DFT results

crystal	method	remark	result
a-In2O3-SnO2 (42.9 mol% In2O3, balance SnO2)	r2SCAN+rVV10	a learned potential made the glass; this method failed its lab check; its conductivities tend to be low	100 K thermal conductivity by the Allen-Feldman (AF) method 0.447 W/m-K; 150 K thermal conductivity by the Allen-Feldman (AF) method 0.590 W/m-K; 200 K thermal conductivity by the Allen-Feldman (AF) method 0.690 W/m-K; 250 K thermal conductivity by the Allen-Feldman (AF) method 0.760 W/m-K; 400 K thermal conductivity by the Allen-Feldman (AF) method 0.867 W/m-K; 500 K thermal conductivity by the Allen-Feldman (AF) method 0.899 W/m-K
amorphous Ge73Si11Zn10Ti6 oxide	r2SCAN+rVV10	a learned potential made the glass; this method failed its lab check; its conductivities tend to be low	100 K thermal conductivity by the Allen-Feldman (AF) method 0.386 W/m-K; 150 K thermal conductivity by the Allen-Feldman (AF) method 0.485 W/m-K; 200 K thermal conductivity by the Allen-Feldman (AF) method 0.545 W/m-K; 250 K thermal conductivity by the Allen-Feldman (AF) method 0.585 W/m-K; 400 K thermal conductivity by the Allen-Feldman (AF) method 0.654 W/m-K; 500 K thermal conductivity by the Allen-Feldman (AF) method 0.678 W/m-K
a-Si0.63Al0.37O1.34N0.31	r2SCAN+rVV10	a learned potential made the glass; this method failed its lab check; its conductivities tend to be low	600 K thermal conductivity by the Allen-Feldman (AF) method 1.33 W/m-K
amorphous As39Ge9Se52	r2SCAN+rVV10	a learned potential made the glass; this method failed its lab check; its conductivities tend to be low	100 K thermal conductivity by the Allen-Feldman (AF) method 0.133 W/m-K; 150 K thermal conductivity by the Allen-Feldman (AF) method 0.141 W/m-K; 200 K thermal conductivity by the Allen-Feldman (AF) method 0.145 W/m-K; 250 K thermal conductivity by the Allen-Feldman (AF) method 0.147 W/m-K; 400 K thermal conductivity by the Allen-Feldman (AF) method 0.149 W/m-K; 500 K thermal conductivity by the Allen-Feldman (AF) method 0.150 W/m-K